{"formula": "Mo2MnVPt4", "sg": "No. 65", "xc": "r2SCAN", "remark": "doubtful", "average volume per atom [Å³ per atom]": 14.8}
{"formula": "Hf3S2Se2Te2", "sg": "No. 156", "xc": "r2SCAN+rVV10+SOC", "average volume per atom [Å³ per atom]": 26.0}